DFT results

cleavage of the Cr(CO)₄–H₂O bond in gas-phase Cr(CO)₄(OH₂) by r²SCAN-D4//ωB97X-D3(BJ) (remark: not checked against measurements) → bond dissociation energy D_0 1.10 eV